First-principles data

At the GW (G0W0@r2SCAN) level, spinel zinc gallate in Fd-3m, cubic shows a theoretical band gap of 4.98 eV.
According to DFT-HSE06, AlZnNOF6 in Pnma, orthorhombic has a theoretical band gap of 4.31 eV.
At the r2SCAN+rVV10 level, Ga2O2NCl5 in P-1, triclinic shows a theoretical band gap of 1.97 eV.
According to DFT-HSE06, NdOF in P-62m (remark: 4f levels left out) has a theoretical band gap of 4.06 eV.
According to G0W0 with spin-orbit coupling, Ba2Ge in Fm-3m, cubic has a theoretical band gap of 0.30 eV.
According to DFT-HSE06, BeSiAs2 in Pmc2_1, orthorhombic has a theoretical band gap of 1.22 eV.
At the B3LYP level, Au2CaO4 in I4_1/a, tetragonal shows a theoretical band gap of 3.57 eV.
At the DFT-HSE06 level, Ta3La2O8S2 in Pnnm, orthorhombic shows a theoretical band gap of 1.82 eV.
According to DFT-r2SCAN, ScCaSrN2 in P3m1, trigonal has a theoretical band gap of 0.00 eV.
According to DFT-HSE06, Cs2InPO4 in P213 has a theoretical band gap of 4.03 eV.
In the lab, Si0.5Ge0.5 (alloy, amorphous) shows an optical gap of 1.45 eV (film, hydrogenated a-Si,Ge:H, about 50 at.% Ge, glow discharge, Tauc plot). According to DFT-HSE06, GeSi in P2_1, monoclinic has a theoretical band gap of 1.00 eV.
At the DFT-HSE06 level, ScYTe3Se in P-1, triclinic shows a theoretical band gap of 0.78 eV.